Ba2SnTiO6 (barium tin titanium oxide) (space group No. 225), Hf atom occupying a Sn lattice site (Hf_Sn), substituted fraction x = 1/4; GGA-PBEsol; lattice constant a: 8.121 Å; mean distance from the doped site to its 6 nearest neighbours: 2.079 Å; change in volume per atom: 0.156 %
TaSi4C5 (space group No. 156); r²SCAN; lattice constant a: 3.138 Å; lattice constant c: 13.07 Å
Ti2AuCu intermetallic (space group No. 99); GGA-PBEsol; lattice constant a: 3.191 Å; lattice constant c: 5.929 Å; density: 9.798 g/cm³; mean distance to the nearest neighbour: 2.658 Å; shortest distance between two atoms: 2.615 Å
MoSe2 (molybdenum selenide), 2D sheet, with -1% equibiaxial strain applied in the sheet plane; GGA-PBE; lattice constant a: 3.284 Å; height between the outermost atoms: 3.362 Å